| Compound | Symmetry | System | Theory | Remark | Result | experiment |
|---|---|---|---|---|---|---|
| half-Heusler YNiSb | - | - | HSE06, corrected for spin-orbit coupling | - | theoretical band gap 0.4 eV | - |
| Ti3GeC2 | P6_3/mmc | - | r²SCAN-L | without LO-TO splitting | highest zone-center phonon 664 cm-1 | highest zone-centre phonon = 664 cm⁻¹ (highest Raman-active mode, A1g, Raman spectroscopy) |
| bcc chromium | - | - | r2SCAN meta-GGA | in its own antiferromagnetic order | magnetic moment 0.0 μB/atom | - |
| C1b MnNiSb | - | - | DFT (PBE) | - | formation energy -0.2 eV/atom | - |
| pyrite-type RhSe2 | Pa-3 | - | r²SCAN+rVV10 | - | magnetic moment 0.0 μB/atom | - |
| Li2EuGeS4 | I-42m | - | DFT (PBEsol) | in its own antiferromagnetic order | magnetic moment 0.0 μB/atom | - |
| zincblende boron arsenide | - | based on the r2SCAN crystal structure | CAM-B3LYP | - | theoretical band gap 4.6 eV | band gap = 1.81 eV (cubic) |
| cesium hexaiodostannate (Cs2SnI6) | Fm-3m | - | r2SCAN meta-GGA | - | cohesive energy 2.42 eV per atom | - |